Simulation summary

Compound; Functional; Shortest Mo–Si bond length between adsorbate and surface [Å]; Shortest adsorbate-surface Mo-Mo bond length [Å]; Shortest O–Mo bond length between adsorbate and surface [Å]; d_max(Mo-O) within the adsorbate [Å]; r(O–H) within the adsorbate [Å]
MoO(OH) adsorbed on Mo/Si-terminated tetragonal MoSi2(110); rev-vdW-DF2; 2.38; 2.86; 2.08; 2.01; 0.97